formula	space group	functional	result
Ra<sub>4</sub>AsP<sub>3</sub>H<sub>4</sub>	R3m	r2SCAN	crystallographic density D<sub>x</sub> 5.387 g/cm³; mean nearest-neighbour (NN) spacing 1.965 Å; unit cell dimension a 10.23 Å; unit-cell edge length c 10.99 Å; average As nearest-neighbor distance 1.539 Å; average P nearest-neighbor distance 1.441 Å
YPd<sub>6</sub>Si	P4/mmm	AM05	DOS near E<sub>F</sub> (about ±0.2 eV) 0.408 states/eV per atom